Calculated properties

Calculations on Mg$_3$N$_2$O$_8$ (space group P2$_1$/c, monoclinic) with mBJ yield a m$_e$* of 0.78 m0.

Calculations on MgZn$_3$SnO$_6$ (space group R3m, rhombohedral) (+1% [1$\bar{1}$00] uniaxial strain) with PBE (remark: doubtful: the gap is so narrow that the bands may be inverted) yield a m$_e$* of 0.13 m0.